[DD-r2SCANH] CaO2 (calcium oxide) [Pna2_1, No. 33]: computed Eg (direct) = 7.433 eV
[HSE06+D3] Xe [Fm-3m, No. 225]: computed Eg (direct) = 7.383 eV, harmonic mean of the directional hole effective masses = 2.036 mₑ; vs measured: Xe (solid, Fm-3m): band gap = 9.28 eV (exciton absorption spectrum)
[HSE06+D3] hcp Ar [P63/mmc]: computed Eg (direct) = 10.18 eV; vs measured: Ar (solid, Fm-3m): band gap = 14.16 eV
[r2SCAN+D4] C2H6Cl2SO [P2_1, No. 4], P = 4 GPa: computed Eg (direct) = 2.806 eV
[GW (G0W0 from r2SCAN)] Ba3V2O8 [R-3m], +1% biaxial strain in the (0001) plane: computed Eg (direct) = 6.435 eV; vs measured: unstrained Ba3V2O8 (rhombohedral, R-3m): optical gap = 4.0 eV (fundamental absorption boundary, optical absorption)
[LAK] Ga2InPAs2 [P3m1, No. 156]: computed Eg (direct) = 1.010 eV
[LDA] CsSnF3 [R3c], on the lattice of CsPbF3: computed Eg (direct) = 3.276 eV
[MGGAC] Sr2PbB3P3O15 [C2, No. 5], +3% strain applied along the [100] axis: computed Eg (direct) = 5.998 eV